Calculations on substitutional antimony on the tantalum site (Sb_Ta) in tantala (#65) (sublattice concentration 1/8) with MACE-MPA-0 (machine-learned potential) yield a substitution energy E_sub of 5.64 eV.